cubic Sc2O3 (Ia-3), C migration by the vacancy mechanism, path: the lowest for long-range travel, on O's site, paired with a vacancy of O, charge 0 by r²SCAN (remark: not checked against measurements) => barrier height for migration 2.44 eV
one extra Al atom in a BPSG network with three B and two P to every 14 Si, charge +3, Fermi level at mid-gap, mean over cells' lowest sites by DD-PBE0 on r²SCAN geometries (remark: not checked against measurements; the glass is a bond-switching model) => solution energy relative to a free Al atom -2.74 eV
a single Cu adatom on Ru(0001) with a quarter monolayer of N by r²SCAN+rVV10 (remark: this method missed its lab check on metal adatoms; the slab's magnetism may be an artefact; the added element's arrangement is assumed) => adsorption energy referenced to the isolated gas-phase atom (negative if bound) -3.210 eV
*CH<sub>3</sub>OH + *Br → *CH<sub>3</sub>O + *HBr on Mo(321) by rev-vdW-DF2 => d<sub>TS</sub>(O-H), breaking bond 1.77 Å, d<sub>TS</sub>(H-Br), forming bond 1.53 Å, abs(ν<sub>imag</sub>) at the TS, rigid slab 81 cm-1, net Bader charge of the adsorbate at the transition state -0.64 e, ZPE correction to E<sub>a</sub>,fwd -0.15 eV
4H-SiC (P63mc), interstitial Ti, 4H polytype, charge +2, spin 1, about C3v symmetry, nucleus: Si with 4 C at 1.88 Å, 3.95 Å from the atom with the most spin, mean of 3 alike by r²SCAN on HSE06 geometries (remark: the isotropic part lacks core polarization) => A<sub>iso</sub>(²⁹Si) 4.61 MHz, anisotropic part b of the silicon-29 hyperfine interaction (where A∥ = a + 2b) 0.19 MHz
bare platinum(111), reaction HfCl4 → HfCl3* + Cl* at a full inhibitor layer of aniline (bound by aniline → aniline*; 1.8 per nm²), 1.67 nm² cell by optB88-vdW//r²SCAN+rVV10 (remark: not checked against measurements; the top may be a constrained point on the way into the layer) => E<sub>TS</sub> relative to the separated reactants -0.87 eV, shift of the transition-state energy by the inhibitor, inhibited less uninhibited surface, each at its best site 0.35 eV
clean (111) surface of iridium, C atom (bonded to 3 H and Al) of intact adsorbed AlMe2Cl, coverage 0.98 per nm² by RPBE ΔSCF on r²SCAN+rVV10 geometries (remark: not checked against measurements; partly dissociated, with a bond stretched by over 18%) => ΔE<sub>B</sub>(C 1s) relative to C bound to 3 H and Al in gaseous Me2AlCl, after adding the work function Φ of the adsorbate-free surface -1.55 eV
a free-standing (211) film of 4 cation layers cut from antipolar orthorhombic (Pbca) ZrO2, indexed on a 10.1 × 5.3 × 5.1 Å cell, bare by one-shot HSE06 on r²SCAN+rVV10 orbitals and geometries (remark: not checked against measurements) => specific surface energy (mean of both faces) 1.15 J/m^2, energy with respect to the bulk monoclinic (P21/c) phase 461.8 meV per cation, energy of the uncleaved crystal above the bulk monoclinic phase (space group P21/c) 54.5 meV per cation